PBEsol predicts that TiMoN (P4/nmm) has a bulk modulus of 266 GPa.

PBEsol predicts that the YNiO3(001) surface (Pnma) (10.3 Å film) has a γ_surf of 1.44 J/m2.

PBEsol gives Lu substituting for Ba in BaCaNi2Si2 (P4mm) (1 in 4) a substitution energy of -0.30 eV.

r2SCAN+D3(BJ) predicts that the point defect O_F (2-fold site) in RbKAlF5 (Pmmm) (1 in 20) has a net spin magnetic moment per cell of 1 μB and a largest on-site spin moment of 0.778 μB.

optPBE-vdW gives the Na6AsBi(11-20) surface (P-6m2) (5.2 Å film) (remark: doubtful: it includes the strain energy of another functional's geometry) a γ_surf of 0.33 J/m2.

r2SCAN+D3(BJ) predicts that V2Sn3Se10 (C2/m) has a magnetization M of 0.13 μB per atom.

vdW-DF-C09 gives the (101) surface of AuAg2S2 (I4/mmm) (10.8 Å film) an electron work function of 5.45 eV.

PET-MAD-S 1.6 (machine-learned potential) gives Cu2Au6In (Immm) a cell volume per atom of 16.9 A^3/atom.

rev-vdW-DF2 gives AlSiS3 (P-31m) a formation energy of -0.93 eV/atom.

HSE06 gives NdY3S6 (P2_1/m) a theoretical VBM–CBM gap of 1.73 eV.

r2SCAN+D3(BJ)-ATM gives BaMgGe (P2_13) a reciprocal of the direction-averaged inverse hole effective mass of 0.537 mₑ.

WC gives Ag2Ga2STe3 (C2) (remark: doubtful: it includes the strain energy of another functional's geometry) a formation energy of -0.26 eV/atom.

r²SCAN predicts that the La4InGa3(11-20) surface (R-3m) (10.6 Å film) has a theoretical VBM–CBM gap of 0.00 eV.

PBEsol predicts that the point defect Fe_Rh in skutterudite RhP3 (1 in 8) has a substitution energy of 0.38 eV.

HSE06 predicts that a thin (100)-oriented layer of ScAlGe (about 8 Å thick (on the ordered crystal's own axes), with Ga for the outermost Al) has a theoretical VBM–CBM gap of 0.00 eV.

vdW-DF-cx predicts that the point defect Si_Ge in Mg2Cu3Ge (R-3m) (1 in 4) (remark: doubtful: it includes the strain energy of another functional's geometry) has a substitution energy of -0.33 eV.